## Ti3Nb3GeSi2 (10-10) surface [P-62m], 5.9 Å thick film
SG4 results
E_vac − EF: 3.88 eV

## Fe3Co3Pt2Ni2 (110) surface [P4mm], 5.9 Å thick film
r²SCAN results
E_vac − EF: 4.99 eV

## In2GaTe2Se (100) surface [I4mm], 6.3 Å thick film
HSE results
E_vac − EF: 4.54 eV

## PdCuZnAl (110) surface [P4mm], 12.9 Å thick film
r²SCAN+D3(BJ) results
E_vac − EF: 4.76 eV

## omega-Ti (10-11) surface, 6.8 Å thick film
SG4 results
E_vac − EF: 3.96 eV
lab value: Ti (P63/mmc): work function 4.33 eV (clean surface in vacuum)

## HfVAu4 (110) surface [P4/mmm], 9.8 Å thick film
LDA results
E_vac − EF: 4.96 eV

## ScHf2Si2 (100) surface [P4/mbm], 10.5 Å thick film
HSE results
E_vac − EF: 3.65 eV

## YAu2In, (11-20) film, about 9 Å thick (on the ordered crystal's own axes), with Pt for the outermost Au
HSE results
E_vac − EF: 3.91 eV

## Ca2Pd3 [Cmce], (110) surface, 7.0 Å film
r²SCAN results
E_vac − EF: 3.58 eV

## BaCoO2 (10-10) surface [P3121], 11.5 Å thick film
GGA-PBEsol results
E_vac − EF: 3.12 eV

## CaGa2Al2 (100) surface [P4/nmm], 8.6 Å thick film
GGA-PBEsol results
E_vac − EF: 3.99 eV

## RuCoNi (100) surface [I4mm], 10.2 Å thick film
HSE results
E_vac − EF: 4.23 eV